Calculated properties

According to DFT-LDA, the (110) surface of K2NaIrH6 (potassium sodium iridium hydride) (space group Fm-3m, no. 225) (5.7 Å thick film) (remark: doubtful: it includes the strain energy of another functional's geometry) has a surface energy of 0.47 J/m2.

At the DFT (PBEsol) level, a neutral vacancy on the O sublattice (V_{O}) (site 1 of 2) in La2NiGaO6 (lanthanum nickel gallium oxide) (space group C2/m, no. 12) (pure-element reservoirs, 40-atom supercell) shows a formation energy of 2.72 eV.

According to BEEF-vdW, the (101) surface of Co2TlSe2 (space group I4/mmm) (3.6 Å film) has a density of states within about 0.2 eV of the Fermi level of 0.901 states/eV per atom.

According to r2SCAN meta-GGA, the (110) surface of FeCoPt4Ni4 intermetallic (space group P4mm, no. 99) (5.6 Å thick film) has a density of states within about 0.2 eV of the Fermi level of 0.906 states/eV per atom, a spin polarisation near the Fermi level of -62.43 % and a largest spin moment on one atom of 3.337 μB.

At the BEEF-vdW level, a Sb dopant on a Pt site (Sb_{Pt}) in L12 Fe3Pt (1 of 8 replaced) (remark: doubtful: it includes the strain energy of another functional's geometry) shows a substitution energy of 0.70 eV.

According to WC, the (100) surface of Pb2SnSe3 (lead tin selenide) (space group Cmmm, no. 65) (9.1 Å thick film) (remark: doubtful: it includes the strain energy of another functional's geometry) has a surface energy of 0.27 J/m2.

According to optB88-vdW, the (001) surface of CaScCuSe3 (space group P21/m) (16.9 Å film) has a calculated smallest direct gap of 0.569 eV.

According to DFT (PBEsol), the (11-20) surface of FePt3Ni3 (space group R3m) (6.6 Å film) (remark: doubtful: the cell isn't fully relaxed) has a density of states within about 0.2 eV of the Fermi level of 1.431 states/eV per atom, a spin polarisation near the Fermi level of -49.36 % and a largest spin moment on one atom of 3.054 μB.

At the DFT (PBEsol) level, Ta7Ni6 intermetallic (space group R-3m, no. 166) (remark: without LO-TO splitting) shows a highest zone-center phonon frequency of 340 cm-1.

At the DFT-LDA level, the (110) surface of BaGeAs2 (space group I-42d, no. 122) (10.5 Å thick film) shows an ionization energy of 4.21 eV.

At the r2SCAN meta-GGA level, an Al dopant on a Pt site (Al_{Pt}) (next to 8 Cu and 4 Pt) in Pt5PdCu6 intermetallic (space group P2/m, no. 10) (1 of 10 replaced) shows a density of states within about 0.4 eV of the Fermi level of 0.672 states/eV per atom.

According to DFT (PBEsol), the (110) surface of cobalt monoboride (space group Pnma, no. 62) (7.8 Å thick film) has a surface energy of 3.18 J/m2.

According to MS2, Ga6AsP5 (space group R3, no. 146) has a formation energy of -0.39 eV/atom.

At the r2SCAN meta-GGA level, the (010) surface of Mg2Rh intermetallic (space group Cmcm, no. 63) (13.6 Å thick film) shows a surface energy of 1.28 J/m2.

According to HSE06 hybrid DFT, the (010) surface of YScO4 (yttrium scandium oxide) (space group Cm, no. 8) (7.1 Å thick film) has an electron affinity of 1.19 eV.

At the DFT (PBEsol) level, a Mg dopant on a Fe site (Mg_{Fe}) (next to 8 Fe) in D03 Fe3Ga (1 of 24 replaced) shows a density of states within about 0.4 eV of the Fermi level of 1.052 states/eV per atom, a spin polarisation near the Fermi level of -32.20 %, a net spin moment of the cell of 43.89 μB and a largest spin moment on one atom of 2.440 μB.

At the SevenNet-l3i5 (machine-learned potential) level, an Y dopant on a Sc site (Y_{Sc}) in ScInGe2O7 (space group C2, no. 5) (1 of 4 replaced) shows a substitution energy of -0.37 eV.

At the r2SCAN+SOC level, MgMo2Si2 (magnesium molybdenum silicide) (space group P4/mbm, no. 127) shows a volume of 14.5 Å³/atom.

At the HSE06 hybrid DFT level, the (001) surface of cobalt metagermanate (space group C2/c, no. 15) (7.4 Å thick film) shows a net magnetic moment of 0.60 μB/atom.

At the DFT-LDA level, Sc3SnS2 (space group C2/m) shows a calculated band gap of 0.00 eV.

At the DFT-LDA level, the (111) surface of Mg8SiSn3 (space group Pm-3m, no. 221) (7.7 Å thick film) shows a calculated smallest direct gap of 0.421 eV.

According to r2SCAN meta-GGA, the (101) surface of FeCu2Al4 intermetallic (space group I4/mmm, no. 139) (11.5 Å thick film) has a calculated band gap of 0.00 eV.

According to r2SCAN meta-GGA, a (100)-oriented film of Y2Zn2Al intermetallic (about 10 Å thick, orientation given in the ordered crystal's axes, with scandium in place of the outermost yttrium) has a calculated band gap of 0.00 eV.

According to HSEsol, a Pb dopant on an Al site (Pb_{Al}) (next to 6 Al, 2 Cu and 6 Ru) in Ru5CuAl6 intermetallic (space group C2/m, no. 12) (1 of 12 replaced) has a density of states within about 0.4 eV of the Fermi level of 0.262 states/eV per atom.